First-principles data

crystal, symmetry, observed, theory, spin magnetic moment μS on the europium atom [μB]
Eu3S4, I-43d, -, PBE0, 6.37
cubic europium, Im-3m, "Eu (phase not stated): ordered moment = 5.9 μB (for Eu, 4.2 K, neutron diffraction)", optB88-vdW, 7.04